## OH-terminated α-cristobalite SiO2(101) with 4.9 single Si-OH groups per nm², band of the torsion of OH bonded to Si (mixed with the C-O stretch of O bonded to Al and C; Al-O stretch of O bonded to Al and C; the higher in wavenumber of 2 such; one mode per cell) at the reacting site after the step O-SiMe3* + AlMe2(OiPr) → O-AlMe(OiPr)* + SiMe4 (earlier: SiMe3(NMe2) binds at O-H and loses NMe2 as HNMe2), A_cell = 1.6 nm²
DFT-PBEsol results
remark: not checked against measurements; the product may have lower forms; rough, from few k-points
IR intensity per cell summed over both in-plane directions: 230 km/mol

## bare Mo(110), band of the Mo-C stretch of CH3 bonded to Mo and Si (mixed with the skeletal bend at Si bonded to three C and three Mo; one mode per cell) at the reacting site after the step SiHMe3 → SiMe3* + H*, 1.1 nm² cell
r2SCAN+rVV10 results
remark: not checked against measurements; the product may have lower forms
integrated IR absorption intensity per cell, polarised along the surface normal: 6.1 km/mol

## Si(100)-(2×1)-H phase with all dimers doubly occupied as H–Si–Si–H, band of the Si-H stretch of SiH bonded to three Si (5 modes per cell) at the reacting site before the step Si-H* + Ir(acac)3 → Si-Ir(acac)2* + Hacac, A_cell = 1.2 nm²
DFT-PBEsol results
remark: not checked against measurements; rough, from few k-points
IR intensity per cell summed over both in-plane directions: 93 km/mol

## amorphous InGaZnO4 with 6.9 OH per nm², band of the O-H stretch of hydrogen-bonded OH bonded to two Zn (mixed with the O-H stretch of hydrogen-bonded OH bonded to In and Zn; one mode per cell) at the reacting site before the step O-H* + O-SiH2(NEt2)* → (O)2SiH2* + HNEt2 (earlier: SiH2(NEt2)2 binds at O-H and loses NEt2 as HNEt2), 1.2 nm² cell
r2SCAN+rVV10 results
remark: not checked against measurements; one small patch, and a learned potential made the glass
integrated IR absorption intensity per cell, polarised along the surface normal: 22 km/mol

## (0001) surface of β-Si3N4 bearing 6.0 NH2 and 6.0 NH per square nanometer, band of the rock of NH2 bonded to Si (2 modes per cell) at the reacting site after the step N-H* + Mo(NtBu)2(NMe2)2 → N-Mo(NtBu)2(NMe2)* + HNMe2, A_cell = 1.5 nm²
rev-vdW-DF2 results
remark: not checked against measurements; the product may have lower forms
integrated IR absorption intensity per cell, polarised along the surface normal: 0.4 km/mol

## OH-covered monoclinic HfO2(-111) (2.3 terminal OH nm⁻², 2.3 bridging OH nm⁻²), band of the bend of CH bonded to two C and Ru (mixed with the C-C stretch of CH bonded to two C and Ru; the highest in wavenumber of 4 such; one mode per cell) at the reacting site after the step O-H* + Ru(EtCp)(dmpd) → O-Ru(EtCp)* + Hdmpd (dmpd = 2,4-dimethylpentadienyl), A_cell = 1.3 nm²
rev-vdW-DF2 results
remark: not checked against measurements; the product may have lower forms
integrated IR absorption intensity per cell, polarised along the surface normal: 0.1 km/mol

## hydroxyl-terminated wurtzite-type ZnO(10-10) with 3.0 terminal and 3.0 bridged OH per nm² plus 3.0 coadsorbed H2O per nm², band of the Zn-O stretch of OH2 bonded to Zn (mixed with the antisymmetric Zn-O stretch of OH bonded to three Zn; 4 modes per cell), A_cell = 1.3 nm²
DFT-PBEsol results
remark: not checked against measurements
integrated IR absorption intensity per cell, polarised along the surface normal: 19 km/mol